Relaxed structures from a DFT study of these cases:
- bulk wurtzite Al0.67Sc0.33N; ordered alloy with zigzag chains of the rarer cation, stress-free
- bulk bcc Mo; stress-free
- a shorted capacitor of wurtzite Al0.67Sc0.33N (0001) between Mo(110) electrodes; 8 cation planes thick, ordered alloy with zigzag chains of the rarer cation, bcc Mo strained to fit the film, abrupt single-domain model

They can include metastable forms, forms that only their symmetry keeps from distorting, and reference structures, such as a clean host or a free molecule. Many lattices were held, and may come from another functional. Learned potentials proposed many of the starting structures, and made any amorphous part.

A periodic stack of film and electrode (48 Al, 60 Mo, 75 N and 24 Sc atoms), relaxed in r2SCAN+rVV10 with its third lattice vector free:
207
Lattice="5.6364 0 0 -2.8182 14.7152 0 1.4474 -0.4719 31.7599" pbc="T T T"
Al -0.048 6.534 0.001
N 2.883 1.8 1.792
N 0.026 3.093 1.814
N 2.886 7.956 1.847
N 3.011 11.636 1.801
N 0.165 12.85 1.78
N 0.075 6.628 1.867
N 5.465 0.01 2.036
N -0.122 9.765 2.034
N 2.61 4.86 2.057
Sc 1.988 9.802 2.286
Sc -0.873 14.662 2.259
Sc 4.697 4.884 2.378
Al -0.958 8.091 2.438
Al 1.911 13.018 2.438
Al 4.639 1.665 2.467
Al 1.809 3.191 2.46
Al 1.838 6.546 2.485
Al -0.885 11.455 2.456
N 4.574 1.763 4.328
N 1.745 3.07 4.326
N -1.031 7.995 4.317
N -1.001 11.563 4.32
N 1.81 12.901 4.308
N 2.033 -0.042 4.439
N 1.779 6.654 4.354
N 4.813 4.874 4.522
N 2.05 9.788 4.461
Sc 5.586 -0.02 4.807
Sc -0.037 9.77 4.811
Al 2.801 1.632 4.928
Al -0.023 3.194 4.948
Sc 2.721 4.86 4.856
Al -0.005 6.555 4.941
Al 2.831 8.108 4.924
Al 2.85 11.456 4.922
Al 0.027 13.014 4.92
N 2.885 1.736 6.807
N 0.067 3.092 6.817
N 0.073 6.655 6.815
N 2.898 8.008 6.806
N 2.908 11.56 6.801
N 0.088 12.914 6.8
N 5.493 -0.028 6.963
N 2.656 4.869 6.999
N -0.139 9.779 6.971
Sc 4.746 4.877 7.34
Sc 1.938 9.784 7.345
Sc 1.928 -0.038 7.357
Al 4.672 1.638 7.412
Al 1.849 3.186 7.418
Al 1.856 6.56 7.413
Al -0.957 8.108 7.412
Al -0.946 11.456 7.401
Al 1.87 13.012 7.402
N 4.605 1.739 9.29
N 1.783 3.088 9.289
N 1.784 6.658 9.289
N -1.033 8.005 9.291
N -1.03 11.554 9.28
N 1.789 12.912 9.281
N 2.007 -0.032 9.512
N 4.834 4.872 9.492
N 2.01 9.778 9.501
Sc 2.739 4.873 9.822
Sc -0.081 9.777 9.849
Sc 5.553 -0.032 9.864
Al 2.828 1.658 9.905
Al 0.01 3.186 9.905
Al 0.007 6.56 9.902
Al 2.828 8.091 9.907
Al 2.826 11.467 9.893
Al 0.01 12.993 9.897
N 2.919 1.771 11.775
N 0.1 3.085 11.782
N 0.09 6.662 11.778
N 2.91 7.982 11.784
N 2.9 11.568 11.761
N 0.086 12.887 11.767
N 5.48 -0.035 12.031
N 2.668 4.874 11.967
N -0.161 9.779 12.016
Sc 1.975 -0.021 12.275
Sc 4.764 4.874 12.291
Sc 1.957 9.775 12.284
Al 4.68 1.675 12.419
Al 1.873 3.196 12.413
Al 1.862 6.547 12.403
Al -0.96 8.078 12.42
Al -0.977 11.476 12.399
Al 1.846 12.975 12.407
N 4.616 1.787 14.297
N 1.813 3.095 14.295
N 1.787 6.641 14.28
N 4.602 7.971 14.307
N -1.08 11.592 14.272
N 1.747 12.858 14.283
N 2.071 -0.007 14.395
N 4.854 4.878 14.42
N 2.037 9.769 14.413
Sc 5.597 -0.044 14.649
Sc -0.064 9.8 14.698
Sc 2.783 4.875 14.816
Al 2.844 1.647 14.923
Al 0.033 3.229 14.897
Al 0.02 6.524 14.909
Al 2.804 8.097 14.885
Al 2.796 11.438 14.911
Al -0.03 13.02 14.883
N 5.525 -0.064 16.705
N 0.114 3.143 16.771
N 0.082 6.622 16.813
N 2.85 8.01 16.766
N -0.166 9.794 16.792
N 2.825 11.546 16.832
N -0.007 12.917 16.772
N 2.939 1.722 16.854
N 2.695 4.874 16.963
Al 4.671 8.139 17.231
Al 4.808 1.59 17.262
Al 1.808 13.098 17.268
Sc 1.86 -0.038 17.4
Al 1.878 6.53 17.439
Sc 1.854 9.766 17.383
Al -0.99 11.404 17.372
Al 1.892 3.215 17.457
Sc 4.747 4.858 17.471
N 5.509 1.509 19.053
N 4.547 8.132 19.09
N 1.52 13.535 19.107
Mo 2.222 4.737 20.092
Mo 0.348 7.168 20.165
Mo 3.047 7.162 20.237
Mo 4.069 9.68 20.244
Mo 3.068 -0.193 20.35
Mo 5.934 -0.116 20.255
Mo 4.05 2.281 20.26
Mo 1.33 2.363 20.262
Mo 2.271 12.039 20.256
Mo -0.69 12.071 20.264
Mo 5.054 4.76 20.42
Mo 1.34 9.698 20.383
Mo 4.072 5.967 22.434
Mo 2.206 8.411 22.438
Mo 0.32 10.879 22.44
Mo 2.18 1.085 22.511
Mo 5.026 1.07 22.467
Mo 0.344 3.525 22.453
Mo 3.142 3.518 22.49
Mo 1.307 5.967 22.465
Mo -0.623 8.412 22.466
Mo 3.147 10.894 22.514
Mo -1.569 13.325 22.498
Mo 1.252 13.339 22.488
Mo 5.951 -0.159 24.724
Mo 3.166 -0.138 24.704
Mo 1.287 2.282 24.717
Mo 4.108 2.312 24.724
Mo 2.225 4.755 24.708
Mo 5.07 4.757 24.711
Mo 0.319 7.188 24.667
Mo 3.14 7.191 24.683
Mo 1.238 9.643 24.677
Mo 4.063 9.653 24.686
Mo -0.64 12.128 24.686
Mo 2.177 12.081 24.706
Mo 4.153 5.975 26.909
Mo 2.163 8.416 26.871
Mo 4.977 8.43 26.866
Mo 0.244 10.891 26.863
Mo 1.207 13.311 26.939
Mo 4.054 13.322 26.901
Mo 2.245 1.075 26.968
Mo 5.05 1.066 26.955
Mo 3.218 3.539 26.963
Mo 6.033 3.514 26.966
Mo 1.329 5.984 26.95
Mo 3.071 10.869 26.962
Mo 5.886 -0.059 29.033
Mo 0.893 9.858 28.979
Mo 1.5 2.2 29.145
Mo 5.296 4.689 29.084
Mo 3.276 7.131 29.053
Mo 2.164 12.093 29.105
Mo 3.115 -0.356 29.168
Mo 4.153 2.332 29.19
Mo 2.221 4.813 29.174
Mo 0.346 7.374 29.174
Mo -0.844 12.094 29.242
Mo 3.709 9.426 29.253
N 5.847 1.382 30.846
N 0.524 11.15 30.823
N 2.984 2.519 31.007
N 3.145 6.17 31.038
N 3.336 12.441 30.999
N 0.42 7.512 31.236
N 0.533 4.448 31.338
N 3.566 9.344 31.479
N 0.609 14.193 31.501
Sc 6.998 -0.411 31.618
Sc 4.071 4.363 31.64
Sc 1.46 9.279 31.604
Al 4.144 1.162 31.699
Al 1.269 2.772 31.734
Al 4.271 7.606 31.724
Al 4.367 11.003 31.719
Al 1.514 12.571 31.688

A periodic stack of film and electrode (48 Al, 60 Mo, 75 N and 24 Sc atoms), relaxed in r2SCAN+rVV10 with its third lattice vector free:
207
Lattice="5.6364 0 0 -2.8182 14.7152 0 2.6306 -0.0681 31.4941" pbc="T T T"
Al 2.828 1.633 0.134
Al 0.079 3.229 0.12
N 0.285 6.835 1.746
N 3.084 8.011 1.733
N 2.942 11.657 1.805
N 0.141 12.916 1.8
N 2.922 1.771 2.002
N 0.123 3.172 1.996
N 2.762 4.922 2.047
N -0.081 9.881 2.01
N 5.473 0.016 2.133
Sc -0.763 5.012 2.318
Sc 2.023 9.8 2.276
Al 2.014 6.625 2.429
Al -0.819 8.188 2.42
Sc -0.882 14.707 2.359
Al 4.711 1.711 2.539
Al 1.923 3.257 2.522
Al -0.914 11.525 2.455
Al 1.876 13.051 2.496
N 1.886 6.741 4.298
N -0.933 8.07 4.291
N -0.992 11.627 4.321
N 4.671 1.814 4.412
N 1.869 3.182 4.395
N 2.105 9.826 4.441
N 1.812 12.926 4.357
N 4.934 4.973 4.504
N 2.061 0.021 4.556
Sc 2.849 4.954 4.844
Sc 0.023 9.856 4.822
Sc 5.607 0.014 4.86
Al 0.077 3.279 4.944
Al 0.111 6.637 4.929
Al 2.924 8.174 4.919
Al 2.875 11.498 4.935
Al 2.879 1.706 4.96
Al 0.043 13.06 4.965
N 2.955 1.81 6.842
N 0.143 3.176 6.83
N 0.178 6.744 6.805
N 2.992 8.071 6.799
N 2.956 11.6 6.816
N 0.135 12.954 6.836
N 5.539 0.023 7.031
N 2.752 4.95 7.006
N -0.07 9.848 6.98
Sc 1.996 0.032 7.337
Sc 4.841 4.96 7.336
Al 4.741 1.723 7.422
Al 1.928 3.269 7.418
Al 1.95 6.629 7.42
Al -0.871 8.174 7.421
Sc 2.004 9.829 7.365
Al -0.898 11.508 7.427
Al 1.918 13.051 7.427
N 4.676 1.824 9.306
N 1.858 3.17 9.299
N 1.864 6.729 9.298
N 4.68 8.071 9.304
N -0.974 11.61 9.304
N 1.845 12.951 9.304
N 2.083 0.033 9.507
N 4.916 4.953 9.486
N 2.079 9.835 9.514
Sc 5.621 0.031 9.805
Sc 2.829 4.944 9.814
Al 2.894 1.725 9.898
Al 5.718 3.27 9.903
Al 0.088 6.625 9.912
Al 2.902 8.158 9.922
Sc -0.006 9.846 9.862
Al 2.888 11.519 9.916
Al 0.068 13.058 9.903
N 2.973 1.83 11.777
N 5.797 3.175 11.784
N 0.165 6.719 11.793
N 2.979 8.055 11.8
N 2.964 11.62 11.79
N 0.144 12.955 11.78
N 5.548 0.029 11.977
N 2.755 4.945 11.97
N -0.085 9.846 12.022
Sc 2.016 0.04 12.266
Sc 4.831 4.944 12.333
Sc 2.018 9.838 12.322
Al 4.753 1.727 12.371
Al 1.94 3.273 12.392
Al 1.941 6.609 12.41
Al 4.754 8.149 12.411
Al -0.904 11.536 12.413
Al 1.917 13.058 12.39
N 4.688 1.83 14.243
N 1.871 3.177 14.272
N 1.867 6.7 14.291
N 4.679 8.042 14.284
N -1 11.648 14.292
N 1.828 12.95 14.268
N 2.105 0.044 14.422
N 4.912 4.946 14.515
N 2.093 9.832 14.478
Sc 5.644 0.028 14.719
Al 2.915 1.718 14.848
Sc -0.018 9.854 14.753
Al 5.727 3.25 14.885
Sc 2.829 4.933 14.861
Al 0.096 6.626 14.916
Al 2.903 8.152 14.889
Al 2.861 11.528 14.908
Al 0.06 13.08 14.879
N 3.015 1.813 16.719
N 5.573 0.021 16.835
N 5.823 3.123 16.756
N 0.201 6.754 16.81
N 2.986 8.038 16.76
N 2.898 11.641 16.808
N 0.118 12.974 16.781
N -0.161 9.862 16.86
N 2.757 4.921 17.056
Sc 2.004 0.066 17.285
Sc 4.887 4.92 17.34
Sc 1.943 9.812 17.321
Al 4.794 1.653 17.363
Al 1.966 3.219 17.4
Al 1.981 6.614 17.431
Al 4.757 8.195 17.375
Al 4.692 11.515 17.354
Al 1.899 13.143 17.389
Mo 2.621 4.893 19.67
Mo 4.641 9.862 19.799
Mo 0.723 7.346 19.901
Mo 3.555 7.45 19.889
Mo 2.743 12.228 19.922
Mo -0.08 12.373 19.919
Mo 3.615 0.095 20.038
Mo 6.356 0.09 19.967
Mo 1.674 2.492 20.046
Mo 4.485 2.517 20.036
Mo 5.436 4.885 20.095
Mo 1.765 9.82 20.082
Mo 4.459 6.146 22.074
Mo 1.703 6.159 22.058
Mo 2.68 8.623 22.063
Mo 5.454 8.613 22.057
Mo 0.781 11.102 22.099
Mo 3.646 11.088 22.094
Mo 1.756 13.54 22.14
Mo 4.547 13.54 22.122
Mo 2.646 1.251 22.205
Mo 5.469 1.264 22.201
Mo 3.535 3.71 22.19
Mo 6.403 3.709 22.175
Mo 5.456 4.932 24.344
Mo 0.789 7.411 24.257
Mo 3.559 7.401 24.255
Mo 1.714 9.849 24.309
Mo 4.546 9.852 24.292
Mo -0.121 12.304 24.331
Mo 3.621 0.042 24.419
Mo 6.412 0.031 24.407
Mo 2.595 4.919 24.361
Mo 2.686 12.294 24.353
Mo 1.676 2.467 24.453
Mo 4.519 2.496 24.463
Mo 4.579 6.261 26.357
Mo 5.426 8.628 26.54
Mo 2.638 8.662 26.483
Mo 0.785 11.051 26.55
Mo 1.616 6.221 26.585
Mo 3.644 11.051 26.552
Mo 1.763 13.443 26.631
Mo 4.589 13.474 26.579
Mo 2.671 1.23 26.663
Mo 3.443 3.729 26.66
Mo 5.478 1.237 26.756
Mo 6.299 3.687 26.767
N 3.183 5.677 27.744
Mo 1.749 9.698 28.627
Mo 4.945 5.276 28.691
Mo 6.216 7.431 28.797
Mo 3.932 14.228 28.801
Mo 1.087 14.619 28.83
N 5.518 1.132 28.866
N 6.149 3.693 28.918
Mo 3.253 7.447 28.885
Mo 4.634 9.86 28.886
Mo 2.728 12.009 28.87
Mo 0.095 12.199 28.941
Mo 7.413 2.093 29.008
Mo 4.247 2.729 29.035
Mo 2.145 4.813 29.161
N 4.65 6.67 30.554
N 1.783 8.083 30.584
N 4.239 12.801 30.589
N 1.477 11.646 30.689
N 7.226 1.782 31.114
N 4.465 2.995 31.096
N 4.703 9.746 31.151
N 4.536 -0.03 31.309
N 1.998 4.897 31.288
Sc 2.632 9.887 31.337
Sc 8.124 -0.05 31.421
Sc 5.503 4.759 31.374
Al 2.814 6.581 31.387
Al 5.605 8.129 31.368
Al 5.399 11.436 31.455
Al 2.528 13.047 31.451
